formula	case	method	remark	dissociation energy at 0 K [eV]
gas-phase dissociation RhCp(vtms)(CO)⁺ → RhCp(CO) + SiMe3(vinyl)⁺	vtms: vinyltrimethylsilane	ωB97M-V//ωB97X-D3(BJ)	not checked against measurements; a ground state's spin is unsure	4.30